Computed values

At the ωB97M-V/C-PCM//B3LYP-D4 level, the splitting of the Si–N linkage of Si(NH2)2F-NHSiH3 (a molecular model of silicon nitride) by a pair of HF molecules in aqueous media (3 further explicit waters, etchant at 1 mol/L, its parts already together, associative path) (remark: this method missed its lab check) shows a Gibbs free energy of association of the separated reactants into the reactant complex at 25 °C of 5.1 kJ/mol, a G_rel of the Si–F bond-forming, H-transfer transition state TS1 (25 °C, zero at separated reactants) of 13.4 kJ/mol, a relative free energy ΔG of the adduct IM1 at 25 °C (separated reactants taken as zero) of -37.2 kJ/mol, a free energy of the hydrogen-transfer transition state TS2 with respect to the isolated reactants at 25 °C of -24.9 kJ/mol, a Gibbs energy ΔG of the 2nd intermediate (addition complex) relative to the infinitely separated reactants at 25 °C of -52.3 kJ/mol and a relative free energy ΔG of the adduct INT3 at 25 °C with the separated reactants as reference of -106.5 kJ/mol. At the LAK on r2SCAN geometries level, a Zn atom (neighbours O at 1.88, 1.93 and 1.94 Å; nearest metal In at 3.00 Å; 2.14 Å from the defect) at an O vacancy (charge +1; the missing O was bonded to 3 In and 1 Zn; nearest metals In at 2.0 Å, Zn at 2.1 Å, In at 2.2 Å, In at 2.6 Å and Zn at 3.6 Å) in amorphous indium gallium zinc oxide with an atomic ratio of In:Ga:Zn = 2:1:2 (remark: not checked against measurements; a learned potential made the glass; the isotropic part lacks core polarization; this form is never the stable one in HSE06) shows a zinc-67 isotropic hyperfine constant of 6.4 MHz, a ⁶⁷Zn hyperfine tensor eigenvalue closest to zero of 2.5 MHz, a ⁶⁷Zn HFC tensor principal value of intermediate magnitude of 4.6 MHz and a principal value of A(⁶⁷Zn) with the largest magnitude of 12.0 MHz. At the a collision-limit estimate on PBE0-D3(BJ) level, the gas-phase reaction NiCl2(cod) → NiCl(cod) + Cl (cod: 1,5-cyclooctadiene) (remark: not checked against measurements; a ground state's spin is unsure) shows a log10 of the upper limit to the high-pressure-limit rate constant (s⁻¹) at 200 °C of -11.8, a log10 of the upper limit to the high-pressure-limit rate constant (s⁻¹) at 300 °C of -6.9 and a log10 of the upper limit to the high-pressure-limit rate constant (s⁻¹) at 400 °C of -3.4. According to DFT (LDA), o-ZrO2 (Pca2₁, polar) with 1.56% of O sites vacant and uncompensated ((001) film at 0% biaxial strain, Zr32O63 cell, single domain, axis 1 the long one and 3 along the polarization as counted from fluorite) (remark: not checked against measurements) has an elastic constant C11 of 399 GPa, an elastic constant C22 of 384 GPa, an elastic constant C33 of 350 GPa, an elastic constant C23 of 128 GPa, an elastic constant C13 of 127 GPa and an elastic constant C12 of 167 GPa. According to r2SCAN-D4//PBE0-D3(BJ), the gas-phase reaction [Mg(vinyl)2]2 → 2 Mg(vinyl)2 (remark: not checked against measurements) has a dissociation enthalpy at 298 K of 151.3 kJ/mol. At the DFT (r2SCAN) level, one F atom replacing one O atom in a-InGaZnO4 at a reduced density of 5.24 g/cm³ (at an O site originally bonded to Ga at 1.86 Å, Ga at 1.90 Å, Zn at 2.03 Å, Zn at 2.27 Å) (remark: a learned potential made the glass; not checked against measurements; one site in one model) shows a ΔE for filling V_O with ½F2 (q = 0 → +1, EF = E_CBM, negative if favorable) of -4.57 eV and a ΔE for filling V_O with ½F2 (q = +2 → +1, EF = E_CBM, negative if favorable) of -3.89 eV. At the r2SCAN+rVV10 level, a substrate-free Hf0.5Zr0.5O2 film 5 cation layers thick, cut parallel to the (100) plane of the tetragonal P42/nmc crystal (indexed on a 3.6 × 3.6 × 5.2 Å cell, Hf and Zr in alternate planes, bare) (remark: this method missed its lab check) shows a percent change in the distance between cation planes 1 and 2 with respect to the bulk (counting inward from each surface and averaging the two) of -24.6 % and a percent change in the distance between cation planes 2 and 3 with respect to the bulk (counting inward from each surface and averaging the two) of 11.9 %. According to HSE06 (relaxed in HSE06), Cl interstitial in amorphous In-Ga-Zn-O (In:Ga:Zn = 1:1:2) (at a site where it rests at charge -1 as a chloride ion, with Cl bonded to Zn at 2.25 Å, Zn at 2.37 Å, Zn at 2.55 Å, Fermi level at the conduction band minimum, against ½Cl2) (remark: a learned potential made the glass; not checked against measurements; one site in one model) has an E^f (q = -1) of -0.64 eV. At the RPBE on rescaled r2SCAN geometries level, a freestanding 1.03-nm-diameter nanowire oriented along the [010] direction of orthorhombic platinum silicide (PtSi) (Pnma) (20 atoms per repeat, as Pt10Si10, 300 K, current along the wire) (remark: not checked against measurements) shows a ballistic conductance of 5.96 G₀, a ballistic Landauer conductance per cross-sectional area G/A of 0.541 ×10¹⁵ S/m², a per-area ballistic conductance ratio (G/A)/(G/A)_bulk of 1.27 and a (σ/τ)/(σ/τ)_bulk at equal constant τ of 0.811. At the rev-vdW-DF2 level, the reaction NH3* → NH2* + H* on Ru(0001) precovered with 1.3 dmbd per nm² (1.59 nm² cell, dmbd: 2,3-dimethylbutadiene) (remark: this method missed its lab check on clean surfaces' barriers; any barrier to entering the layer is left out) shows an Ea,app (from the gas-phase reactant) of 0.18 eV. At the rev-vdW-DF2 level, a single Ta_Mo defect on a site 2.3 Å under the stepped (321) surface of Mo shows a vertical offset of Ta above the highest atoms of the clean substrate of -2.33 Å, an off-site displacement of Ta of 0.00 Å, a Ta–Mo nearest-neighbour distance of 2.61 Å, a q_Bader(Ta) of 0.64 e and a largest atomic displacement in the host lattice of 0.10 Å. At the PBEsol ΔSCF on r2SCAN+rVV10 geometries level, a surface Ti atom (bonded to 5 N and H, and to C of the adsorbate; 0.1 Å below the adsorbate-free surface's top heavy atom) beside intact adsorbed (benzene)(1,3-cyclohexadiene)ruthenium on bare, unpassivated (100) TiN (coverage 0.86 per nm²) (remark: its lab check passed, but had no case like this; partly dissociated, with a bond stretched by over 18%; its calibration, in a metal, may not carry over) shows an EB(Ti 2p3/2) (EF = 0, calibrated to one experimental line) of 454.92 eV. According to r2SCAN+rVV10//rev-vdW-DF2, an adlayer of ScCp on Sc/Si-terminated ScSi(010) (axes c < a < b) (1.6 nm² cell) (remark: not checked against measurements; the program warned about an electronic state; may be too high, as it was run without spin) has an average formation energy per adsorbed species at 5.0 per square nanometre, referred to solid scandium and the gases CH4 and H2 of 4.79 eV. At the ωB97M-V/SMD//B3LYP-D4 level, the Si-N bond-breaking reaction in wet etching of silicon nitride by aqueous HF plus H3O⁺ (cluster model Si(OH)F2-NHSiH3) (3 further explicit waters, etchant at 1 mol/L, its parts already together, associative path) (remark: this method missed its lab check; no saddle was found, so a constrained structure stands in for it) shows a G_rel of the 3rd TS (Si-N bond-breaking step, T = 25 °C, zero at isolated reactants) of -4.8 kJ/mol. According to r2SCAN + Boltzmann transport, tetragonal YNi2Ge2 (I4/mmm) (remark: this method missed its lab check) has an a-axis phonon-limited resistivity at 373 K of 37.5 μΩ-cm, an electrical resistivity due to phonon scattering at 373 K, current along c of 19.4 μΩ-cm and a phonon-limited electrical resistivity at 373 K, averaged over directions of 28.6 μΩ-cm. At the r2SCAN+rVV10 level, Sn(NEtMe)4 adsorbed on bare Cu(111) (coverage 0.67 per nm², intact) (remark: this method missed its lab check; partly dissociated, with a bond stretched by over 18%; at best metastable, as a reacted form is lower in r2SCAN+rVV10) shows an adsorption energy, defined as E(adsorbate/surface) − E(surface) − E(free adsorbate) of -2.26 eV.